First-principles data

| crystal | symmetry | case | theory | remark | result |
|---|---|---|---|---|---|
| Sn3Mg4 | #71 | (110) face, d_slab = 7.9 Å | DFT (r2SCAN) | - | average nearest-neighbor distance 3.089 angstrom; slab thickness d between the centres of the outermost atoms 5.339 angstrom; smallest interatomic separation 3.050 angstrom |
| NbWS2Te2 | Cm | sheet, 1 layer | HSEsol | doubtful | work function 5.20 eV |
| Zn6CaSr5 | #12 | substitutional La impurity at the Sr site (site 3 of 3), 1-in-15 replacement | DFT (r2SCAN) | - | lattice parameter a 5.425 angstrom; cell length b 16.33 angstrom; c-axis lattice parameter 7.670 angstrom; average of the 14 shortest interatomic distances from the doping site 3.483 angstrom; atomic volume change ΔΩ/Ω_0 -0.691 % |
| ZnPd3Sr2Si4 | #115 | substitutional As impurity at the Si site (site 2 of 3), 12.5% As substitution | hybrid DFT (HSE06) | - | DOS within ~0.4 eV of E_F 0.348 states/eV per atom |
| Sn2SrTe3 | #164 | (11-20) face, d_slab = 6.8 Å | DFT (PBEsol) | - | electron affinity χ 3.72 eV |
| PtCo3Rh | #160 | - | DFT (r2SCAN) | - | enthalpy of formation 0.02 eV/atom |
| TaCs2BrCl3I2 | #42 | - | DFT (r2SCAN) | - | average Br nearest-neighbor distance 2.589 angstrom |
| Zn2Pd3O8 | #12 | (100) face, d_slab = 9.4 Å | HISS | - | electron affinity χ 4.79 eV |